PBE gives the (11-20) VWN2 surface in P-6m2 (5.7 Å film) a work function Φ of 4.52 eV.

PBE+D3(BJ) predicts that a two-dimensional structure of SnCuO2 in P4mm (4 layers) (remark: doubtful) has a work function Φ of 5.17 eV.

r2SCAN predicts that the (010) Ta2NbCN2 surface in Amm2 (4.6 Å film) has a work function Φ of 4.45 eV.

revPBE predicts that the (010) TaWSi4 surface in Cmmm (15.9 Å film) has a work function Φ of 4.20 eV.

optB88-vdW predicts that the (100) VIr3 surface in I4/mmm (5.7 Å film) has a work function Φ of 4.69 eV.

PBEsol gives the (10-10) omega-phase Ti surface (18.5 Å film) a work function Φ of 3.54 eV. Measurements on Ti (P63/mmc) find a work function of 4.1 eV (photoelectric).

PBE predicts that the (001) marcasite FeTe2 surface (5.8 Å film) (remark: doubtful) has a work function Φ of 4.67 eV.

LDA predicts that the (001) B20-type MnGe surface (4.8 Å film) has a work function Φ of 4.82 eV.